We ran PBEsol on HSE06 geometries on Si on Hf's site next to W on Hf's site in monoclinic HfO2 (P21/c) (charge -2, spin 1, about C1 symmetry, nucleus: O with 3 Hf at 2.04 to 2.15 Å, 2.76 Å from the atom with the most spin) (remark: may be spin-contaminated) and found that its ¹⁷O isotropic hyperfine coupling constant is -19.6 MHz, its electron–nuclear dipolar coupling constant T for ¹⁷O (A∥ = A_iso + 2T) is -2.51 MHz, its ¹⁷O CQ is 1.55 MHz and its site spin magnetisation (Voronoi-cell integration) is 0.059 electrons.